Q: What does ωB97M-V//ωB97X-D3(BJ) give for the protolytic elimination of CH3OH from Si(OCH3)4 + HI to form SiI(OCH3)3 in the gas phase (remark: this method missed its lab check on activation energies)?
A: The enthalpy of the singlet transition state relative to the separated reactants at 298 K is 76.1 kJ/mol.

Task: estimate the r²SCAN-D4//ωB97X-D3(BJ) result for the gas-phase protolysis Ti(NH2)2CpCl + NH3 → Ti(NH2)3Cp + HCl (remark: the same calculation in ωB97M-V missed its lab check on activation energies; the saddle lies below the separated products; a lower saddle may exist).
Answer: enthalpy of the singlet transition state relative to the separated reactants at 298 K 96.8 kJ/mol

Q: What does ωB97M-V//ωB97X-D3(BJ) give for the gas-phase reaction Al(CH3CH(CH3)O)(CH3)2 + SiF(OSiH3)3 → Al(CH3CH(CH3)O)(CH3)F + Si(CH3)(OSiH3)3 (second reactant: a molecular model of a fluoride; surface modeled: silica) (remark: not checked against measurements; a lower saddle may exist)?
A: The enthalpy of the singlet transition state relative to the separated reactants at 298 K is 40.0 kJ/mol.

Q: What does CCSD(T)//ωB97X-D3(BJ) give for the gas-phase oxidative addition RhCl3 + H2S → RhH(SH)Cl3 (remark: the same calculation in ωB97M-V missed its lab check on activation energies; a ground state's spin is unsure; its basis overbinds saddles with such heavy atoms, so the barrier is probably too low)?
A: The enthalpy of the singlet transition state relative to the separated reactants at 298 K is 14.1 kJ/mol.

Q: What does PBE0-D3(BJ)//ωB97X-D3(BJ) give for the protolytic elimination of HCl from Mo(NH2)Cl4 + NH3 to form Mo(NH2)2Cl3 in the gas phase (remark: the same calculation in ωB97M-V missed its lab check on activation energies)?
A: The activation enthalpy at 298 K relative to the separated reactants on the doublet surface is 20.8 kJ/mol.

Q: What does r²SCAN-D4//ωB97X-D3(BJ) give for the protolytic elimination of CH4 from AlH(CH3)2 + HBr to form AlH(CH3)Br in the gas phase (remark: the same calculation in ωB97M-V missed its lab check on activation energies)?
A: The enthalpy of the singlet transition state relative to the separated reactants at 298 K is -20.4 kJ/mol.

Task: estimate the r²SCAN-D4//ωB97X-D3(BJ) result for the gas-phase reaction between SiH(CH3)3 and SiF2 yielding the insertion product CH3SiH(CH3)SiF2CH3 (remark: the same calculation in ωB97M-V missed its lab check on activation energies).
Answer: enthalpy of the singlet transition state relative to the separated reactants at 298 K 98.1 kJ/mol

Task: estimate the PBE0-D3(BJ)//ωB97X-D3(BJ) result for the vapor-phase conversion of PtCl2(CO) into PtH(SH)Cl2(CO) via H2S oxidative addition (remark: the same calculation in ωB97M-V missed its lab check on activation energies; the saddle lies below the product).
Answer: enthalpy of the singlet transition state relative to the separated reactants at 298 K -28.8 kJ/mol